{"compound": "Fe4Cr", "space_group": "No. 12", "system": "+1.2% uniaxial strain along [001]", "method": "PBEsol", "remark": "doubtful", "maximum first-shell Cr–neighbour separation r_max [Å]": 2.448, "avg. transverse strain ε_T [%]": -0.288}